Simulation summary

[r2SCAN+rVV10] In2ZnSe4 [R3m, no. 160]: ΔEf = -0.67 eV/atom
[r2SCAN+rVV10] C22H34Al2N2 [P-1, no. 2]: ΔEf = -0.09 eV/atom
[r2SCAN+rVV10] Ag2AsTeS4 [P1, no. 1]: ΔEf = -0.04 eV/atom
[r2SCAN+U] NpNa2F6 [P321, no. 150]: ΔEf = -3.58 eV/atom